At the DFT (r2SCAN) level, beryllium telluride (No. 136) (pressurized to 2 GPa) shows a volume change of -3.389 %.